DFT results

Within MACE-MPA-0 (machine-learned potential), a neutral Ge vacancy in GeSi4 (C2) (30-atom cell, Ge-rich) is found to have an energy of formation of 2.59 eV. The point defect P<sub>Sb</sub><sup>×</sup> in monoclinic ordered Ga<sub>0.5</sub>Al<sub>0.5</sub>P<sub>0.5</sub>Sb<sub>0.5</sub> (Cm) (biaxially strained by -1.5% in the (10-10) plane (ordered-cell indices), supercell of 36 atoms, chemical potentials of the pure elements) was studied in LDA (remark: doubtful: it includes the strain energy of another functional's geometry), where its energy of formation equals -0.80 eV. A neutral Nb-on-Ta antisite in TaNbC2 (P-6m2) (32-atom cell, from the pure elements) was studied in LDA, where its energy of formation equals 0.02 eV. The point defect v<sub>S</sub><sup>×</sup> in 2H-MoS<sub>2</sub> (Mo-rich environment, 24 atoms per supercell) was studied in LDA (remark: doubtful: it includes the strain energy of another functional's geometry), where its energy of formation equals 1.78 eV. The point defect v<sub>Au</sub><sup>×</sup> in L12 AuCu<sub>3</sub> (Pm-3m) (Cu-rich environment, 32 atoms per supercell) was studied in WC (remark: doubtful: it includes the strain energy of another functional's geometry), where its energy of formation equals 1.88 eV. Within PET-OMat-S (machine-learned potential), the point defect C<sub>i</sub><sup>×</sup> in CInZr<sub>2</sub> MAX phase (vs. pure elements, 32 atoms/cell) is found to have an energy of formation of 1.91 eV. The point defect Si<sub>Sn</sub><sup>×</sup> in orthorhombic ordered Sn<sub>0.5</sub>Si<sub>0.5</sub>O<sub>2</sub> (Cmmm) (biaxial ε<sub>∥</sub> = -1.5% on (010) ≡ {110}_tet, 24 atoms/cell, μ<sub>i</sub> from the pure elements) was studied in PBE+D3(BJ), where its energy of formation equals -3.91 eV. Within PBE, the point defect v<sub>O</sub><sup>×</sup> in tetragonal Ca<sub>4</sub>OPSb (I4mm) (vs. pure elements, 35 atoms/cell) (remark: doubtful: it includes the strain energy of another functional's geometry) is found to have an energy of formation of 6.42 eV. The point defect v<sub>C</sub><sup>×</sup> (site 2 of 3) in rhombohedral C<sub>3</sub>Hf<sub>2</sub>Zr<sub>2</sub> (R3m) (vs. pure elements, 28 atoms/cell) was studied in PBEsol, where its energy of formation equals 2.05 eV. The point defect v<sub>Al</sub><sup>×</sup> in monoclinic ordered Sc<sub>0.75</sub>Al<sub>0.25</sub>N (C2/m) (vs. pure elements, 32 atoms/cell) was studied in r2SCAN, where its energy of formation equals 8.17 eV. A neutral S vacancy (site 1 of 3) in HfTaS3Se (P3m1) (24-atom cell, from the pure elements) was studied in PET-OMat-S (machine-learned potential) (remark: doubtful: it includes the strain energy of another functional's geometry), where its energy of formation equals 3.24 eV. Within PBE+D3(BJ), the point defect v<sub>Ga</sub><sup>×</sup> in hexagonal ordered In<sub>0.5</sub>Ga<sub>0.5</sub>S (P-6m2) (vs. pure elements, 32 atoms/cell) is found to have an energy of formation of 3.20 eV. Within LDA, the point defect Pd<sub>Cu</sub><sup>×</sup> (site 1 of 3) in monoclinic Au<sub>4</sub>Cu<sub>3</sub>PdSn<sub>4</sub> (C2/m) (vs. pure elements, 36 atoms/cell) is found to have an energy of formation of -0.72 eV. Within LAK, the point defect v<sub>O</sub><sup>×</sup> (site 1 of 6) in orthorhombic ordered Hf<sub>0.75</sub>Zr<sub>0.25</sub>O<sub>2</sub> (Amm2) (vs. pure elements, 24 atoms/cell) (remark: doubtful: it includes the strain energy of another functional's geometry) is found to have an energy of formation of 6.61 eV. Within PBE, the point defect v<sub>As</sub><sup>×</sup> (site 2 of 2) in trigonal Al<sub>3</sub>As<sub>2</sub>P (P3m1) (vs. pure elements, 54 atoms/cell) (remark: doubtful) is found to have an energy of formation of 3.78 eV. Within PBE, the point defect Va<sub>V</sub><sup>×</sup> in rhombohedral BaNb<sub>2</sub>O<sub>11</sub>V<sub>2</sub> (R-3m) (vs. pure elements, 32 atoms/cell) is found to have an energy of formation of 15.23 eV. A neutral Li interstitial in ferroelectric LiNbO3 (R3c) (40-atom cell, from the pure elements) was studied in MACE-MPA-0 (machine-learned potential), where its energy of formation equals -2.08 eV. The point defect v<sub>Nb</sub><sup>×</sup> in trigonal HfN<sub>2</sub>Nb (P3m1) (vs. pure elements, 36 atoms/cell) was studied in LDA (remark: doubtful: it includes the strain energy of another functional's geometry), where its energy of formation equals 3.75 eV. Within AM05, the point defect v<sub>Al</sub><sup>×</sup> in orthorhombic AlCuNi (Imm2) (vs. pure elements, 27 atoms/cell) (remark: doubtful: it includes the strain energy of another functional's geometry) is found to have an energy of formation of 2.98 eV. Within PET-OMAD-S (machine-learned potential), the point defect v<sub>Mo</sub><sup>×</sup> in Cr3Si-type Mo<sub>3</sub>Si (Si-rich environment, 32 atoms per supercell) is found to have an energy of formation of 2.07 eV. The point defect v<sub>P</sub><sup>×</sup> in monoclinic AuCuNa<sub>4</sub>P<sub>2</sub> (C2/m) (vs. pure elements, 32 atoms/cell) was studied in PBE, where its energy of formation equals 2.48 eV. Within PET-MAD-S 1.6 (machine-learned potential), the point defect v<sub>Si</sub><sup>×</sup> (next to 4 Si) in cubic ordered Si<sub>0.875</sub>Ge<sub>0.125</sub> (P-43m) (Si-rich environment, 32 atoms per supercell) is found to have an energy of formation of 3.85 eV. The point defect As<sub>Ga</sub><sup>×</sup> in monoclinic Al<sub>2</sub>As<sub>3</sub>Ga (C2/m) (vs. pure elements, 30 atoms/cell) was studied in PET-MAD-S 1.6 (machine-learned potential), where its energy of formation equals 0.46 eV. Within PET-OMat-S (machine-learned potential), the point defect In<sub>Ga</sub><sup>×</sup> in tetragonal ordered In<sub>0.25</sub>Ga<sub>0.25</sub>Al<sub>0.5</sub>N (I-4) (vs. pure elements, 40 atoms/cell) is found to have an energy of formation of 1.20 eV. Within PBEsol, the point defect Zr<sub>i</sub><sup>×</sup> in cubic Zr (Fm-3m) (vs. pure elements, 27 atoms/cell) is found to have an energy of formation of 4.15 eV. Within r2SCAN+rVV10, the point defect S<sub>Sn</sub><sup>×</sup> (site 1 of 2) in trigonal S<sub>3</sub>Se<sub>3</sub>Sn<sub>2</sub>Ti (P3m1) (vs. pure elements, 36 atoms/cell) (remark: doubtful: it includes the strain energy of another functional's geometry) is found to have an energy of formation of 2.63 eV. The point defect v<sub>N</sub><sup>×</sup> (site 6 of 6) in trigonal AlIn<sub>2</sub>N<sub>3</sub> (P3m1) (vs. pure elements, 48 atoms/cell) was studied in r2SCAN, where its energy of formation equals 3.75 eV. Within PET-OMat-S (machine-learned potential), the point defect v<sub>Mo</sub><sup>×</sup> in hexagonal ordered W<sub>0.5</sub>Mo<sub>0.5</sub>N (P6<sub>3</sub>/mmc) (vs. pure elements, 32 atoms/cell) is found to have an energy of formation of -0.35 eV. Within PBEsol, the point defect v<sub>In</sub><sup>×</sup> in rhombohedral GaInO<sub>4</sub>Zn (R3m) (vs. pure elements, 28 atoms/cell) is found to have an energy of formation of 8.74 eV. The point defect Mo<sub>Nb</sub><sup>×</sup> in trigonal MoNbSSe<sub>3</sub> (P3m1) (vs. pure elements, 24 atoms/cell) was studied in PET-OMat-S (machine-learned potential) (remark: doubtful: it includes the strain energy of another functional's geometry), where its energy of formation equals 0.34 eV. Within WC, a neutral As-on-N antisite in B2NAs (P-4m2) (32-atom cell, from the pure elements) (remark: doubtful: it includes the strain energy of another functional's geometry) is found to have an energy of formation of 0.88 eV. Within MACE-MPA-0+D3(BJ) (machine-learned potential), the point defect v<sub>Mg</sub><sup>×</sup> in orthorhombic ordered Mg<sub>0.25</sub>Zn<sub>0.75</sub>O (Pmm2) (in-plane strain: -1% biaxial, plane: (001), cell size: 32 atoms, μ<sub>i</sub> = μ<sub>i</sub>(pure element)) is found to have an energy of formation of 7.22 eV.